DFT results

## GeSiSe3 (space group P-31m)
r2SCAN+rVV10 results
mean Bader atomic volume of germanium: 16.2 Å³
mean Bader atomic volume of silicon: 10.4 Å³
mean Bader atomic volume of selenium: 30.0 Å³